| crystal | symmetry | theory | atomic volume [A^3/atom] |
|---|---|---|---|
| PbBr | I4/mmm | r2SCAN+rVV10 | 35.3 |
| Sm2Al6H | Amm2, No. 38 | DFT-r2SCAN | 18.2 |